Calculated properties

compound, symmetry, system, method, remark, result
GeSb2S4, #119, -, LDA, -, min. optical phonon freq. at Γ (imag. as negative) -127.2 1/cm
NiAs-type manganese monoselenide, #194, +2% biaxial strain in the (0001) plane, PBE, -, out-of-plane strain normal to (0001) -1.433 %
tantalum aluminum carbide Ta3Al3C5, #194, on the lattice of Zr3Al3C5, PBEsol, -, mean nearest-neighbour distance 2.131 Å; average distance from the Ta site to its 6 nearest neighbors 2.339 Å
magnesium cadmium zinc sulfide MgCdZn2S4, #8, -, PBEsol, -, formation energy from the elements -0.90 eV atom⁻¹
strontium hafnium zirconium oxide Sr2HfZrO6, #87, -, PBEsol, doubtful: it includes the strain energy of another functional's geometry, formation energy from the elements -3.39 eV atom⁻¹
lanthanum yttrium antimonide LaYSb2, #123, -, r²SCAN, -, V/N 32.7 A^3/atom
Co4HfZrGe4, Cmmm, -, MACE-MPA-0 (machine-learned potential), -, formation energy from the elements -0.45 eV atom⁻¹
holmium ruthenium germanide HoRu2Ge2, #139, -, r²SCAN, -, V/N 17.8 A^3/atom